DFT (r2SCAN) gives As1 B1 Pt6 Sr2 [I4mm, No. 107] a field gradient Vzz (Sr) of -1.13 ×10²¹ V/m², a field gradient's asymmetry (Sr) of 0.10, a quadrupole coupling size (Sr) of 8.30 MHz, a highest NQR line (Sr) of 1.38 MHz, a field gradient Vzz (B) of -0.84 ×10²¹ V/m² and a field gradient's asymmetry (B) of 0.00.
DFT (r2SCAN) gives caesium gadolinium sulfate [P-3, No. 147] a field gradient Vzz (Cs) of 5.24 ×10²¹ V/m², a field gradient's asymmetry (Cs) of 0.00, a quadrupole coupling size (Cs) of 0.434 MHz, a highest NQR line (Cs) of 0.093 MHz, a field gradient Vzz (Gd) of -4.23 ×10²¹ V/m² and a field gradient's asymmetry (Gd) of 0.00.
r2SCAN+rVV10 predicts that C4H8Br2O2Zn [P21/c] has a field gradient Vzz (Zn) of -5.25 ×10²¹ V/m², a field gradient's asymmetry (Zn) of 0.97, a quadrupole coupling size (Zn) of 15.5 MHz and a highest NQR line (Zn) of 4.12 MHz.
r2SCAN+rVV10 predicts that As3 Ba1 Sr1 [Cmmm, No. 65] has a field gradient Vzz (Sr) of 4.04 ×10²¹ V/m², a field gradient's asymmetry (Sr) of 0.62, a quadrupole coupling size (Sr) of 29.8 MHz and a highest NQR line (Sr) of 4.81 MHz.
r2SCAN+rVV10 predicts that CdZrBr6 [P-31c] has a field gradient Vzz (Br) of -14.5 ×10²¹ V/m², a field gradient's asymmetry (Br) of 0.27, a quadrupole coupling size (Br) of 108 MHz and a highest NQR line (Br) of 54.9 MHz.
DFT (r2SCAN) gives Sm2ZrS5 [Pnma] a field gradient Vzz (Zr) of -4.87 ×10²¹ V/m², a field gradient's asymmetry (Zr) of 0.84, a quadrupole coupling size (Zr) of 20.7 MHz and a highest NQR line (Zr) of 5.62 MHz.
DFT (r2SCAN) predicts that O6 Os1 Sr1 Ti1 [C2, No. 5] has a field gradient Vzz (Ti) of -2.62 ×10²¹ V/m², a field gradient's asymmetry (Ti) of 0.97, a quadrupole coupling size (Ti) of 15.7 MHz and a highest NQR line (Ti) of 3.01 MHz.
DFT (r2SCAN) predicts that Au2 Si1 Sr1 [Cmcm, No. 63] has a field gradient Vzz (Sr) of 4.87 ×10²¹ V/m², a field gradient's asymmetry (Sr) of 0.49, a quadrupole coupling size (Sr) of 35.9 MHz, a highest NQR line (Sr) of 5.87 MHz, a field gradient Vzz (Si) of 1.98 ×10²¹ V/m² and a field gradient's asymmetry (Si) of 0.21.